ωB97M-V//ωB97X-D3(BJ) run on gaseous MoH2F3⁻, anion of: trifluorodihydridomolybdenum finished: ground-state spin multiplicity = 3
ωB97M-V//ωB97X-D3(BJ) run on gaseous MoCl3(OEt)⁻, anion of: trichloro(ethoxo)molybdenum finished: ground-state spin multiplicity = 4